DFT results

* Fe2AsP3 (Pm), (010) surface, no spin: r²SCAN+rVV10 surface energy 2.13 J/m²